DFT results

1. electron-impact dissociative attachment of NiHF gas forming NiF and H⁻: B2GP-PLYP-D3(BJ)//ωB97X-D3(BJ) (remark: not checked against measurements) 0 K thermochemical limit for the reaction 1.84 eV
2. SiH$_{3}$OH/W(110): detailed balance with unit sticking on RPBE//rev-vdW-DF2 (remark: the same calculation in rev-vdW-DF2 missed its lab check on binding energies; some starts fell apart, so it may be short-lived) log₁₀ of the desorption rate coefficient in s⁻¹ at 200 °C -6.0, log₁₀ of the desorption rate coefficient in s⁻¹ at 300 °C -1.9, log₁₀ of the desorption rate coefficient in s⁻¹ at 400 °C 0.9
3. V_O in a-In-Ga-Zn-O (In:Ga:Zn = 3:2:1), Δμ = 0 relative to ½O$_{2}$, E$_{F}$ = CBM, sample 3 with 174 atoms: HSE06 (relaxed in HSE06) (remark: a learned potential made the glass; not checked against measurements) formation energy at the most stable site in charge state +2 1.98 eV, formation energy at the most stable site in charge state 0 2.64 eV
4. amorphous Ga-Zn oxide (Ga:Zn = 1:1), O vacancy (charge +1; the missing O was bonded to 2 Ga and 1 Zn; nearest metals Ga at 1.6 Å, Zn at 2.6 Å, Ga at 2.7 Å, Ga at 3.1 Å and Zn at 3.2 Å): LAK on r²SCAN geometries (remark: not checked against measurements; a learned potential made the glass; this form is never the stable one in HSE06) square root of the second central moment of the full EPR spectrum due to In, Ga and H hyperfine interactions 175.2 mT, rms width of the whole ESR spectrum from In, Ga and H hyperfine coupling with the dominant nucleus omitted 4.0 mT, unpaired-spin participation ratio relative to the cell size (about 160 atoms) 0.024